DFT results

compound	system	functional	remark	log10 of the equilibrium fractional coverage by the intact molecule, ignoring reactions (250 °C)
non-crystalline Si3N4 with 4.3 surface NH2 and 4.3 surface NH per square nanometer	(cyclopentadienyl)tris(dimethylamido)hafnium adsorbed on a full inhibitor layer of butanal (bound by butanal → C4H8O*; 0.9 per nm²), 1.16 nm² supercell, gas pressure 10 Pa	transition-state theory on optB88-vdW//r2SCAN+rVV10	not checked against measurements; one patch of a glass that a learned potential made; the slab has a lower form; with estimated vibrations	-2.8
methylated amorphous SiO2 (a model of SiOCH), with 2.8 Si-CH3 and 1.4 OH per nm²	(tert-butylimido)tris(dimethylamido)tantalum adsorbed on a full inhibitor layer of (dimethylamino)trimethylsilane (bound by SiMe3(NMe2) + H* → SiC3H9* + C2H7N; 0.7 per nm²), 1.45 nm² cell, gas at 10 Pa	transition-state theory on HSE06-D3(BJ)//r2SCAN+rVV10	not checked against measurements; one patch of a glass that a learned potential made; the slab may have a lower form; with estimated vibrations	-6.3
non-crystalline Al2O3 with 7.2 surface OH groups per square nanometer	(dimethylamino)trimethylsilane adsorbed, 1.11 nm² supercell, gas pressure 10 Pa	transition-state theory on rev-vdW-DF2//r2SCAN+rVV10	not checked against measurements; one patch of a glass that a learned potential made; the slab has a lower form	-7.3
clean (100)-oriented TiN surface	TiCl4 adsorbed on a full inhibitor layer of acetylacetone (enol) (bound by Hacac → C5H7O2* + ½ H2; 3.4 per nm²), less one molecule per cell,, 1.78 nm² supercell, gas pressure 10 Pa	transition-state theory on r2SCAN+rVV10	not checked against measurements; it binds more strongly between the inhibitors; the adsorbed precursor is ionized, so this holds only at about one per cell; with estimated vibrations	-3.6